r2SCAN meta-GGA gives α-HMnO2 (optimized starting from Pmc2_1) (remark: not the ground state) a maximum spin magnetic moment on a single atom of 3.780 μ_B and an energy difference ΔE with respect to the P21/c phase of 2.02 meV atom⁻¹.

GGA-PBE predicts that LuCoGe (space group Pnma) has a maximum spin magnetic moment on a single atom of 0.000 μ_B.

r2SCAN meta-GGA gives NaAlCrO4 (space group P2_13) a maximum spin magnetic moment on a single atom of 1.840 μ_B.

vdW-DF-cx gives manganous chloride (MnCl2) (space group C2/m) a maximum spin magnetic moment on a single atom of 4.566 μ_B.